- monoclinic ordered Hf<sub>0.5</sub>Ti<sub>0.5</sub>O<sub>2</sub> (space group Pc): GGA-PBEsol (remark: doubtful) average electron effective mass 2.87 m_0
- YSc2In2N5 (space group Cmmm): r2SCAN meta-GGA average electron effective mass 0.17 m_0
- orthorhombic SrPbTi<sub>2</sub>O<sub>6</sub> (space group Pmm2), biaxial ε<sub>∥</sub> = -0.75%, (010) plane: GGA-PBEsol (remark: doubtful) average electron effective mass 0.65 m_0
- monoclinic WMo<sub>2</sub>S<sub>6</sub> (space group Cm), biaxial ε<sub>∥</sub> = +1.5%, (001) plane: PBE+D3(BJ) (remark: doubtful) average electron effective mass 0.59 m_0